Computed values

chlorine-passivated silicon (001) 2×1 surface at +1.5% strain parallel to the surface, reaction SiCl2(g) + Cl* → SiCl3* (insertion in a surface bond) at a surface Si atom, slab model with a 2.44 nm² lateral cell by r2SCAN+rVV10 => R(Si-Si) in the transition-state geometry, new bond 2.78 Å, d(Si–Cl) at the TS (bond formed) 2.50 Å, R(Si-Cl) in the transition-state geometry, bond broken 2.22 Å, lower bound on ν‡ (imaginary mode, absolute value) 86 cm⁻¹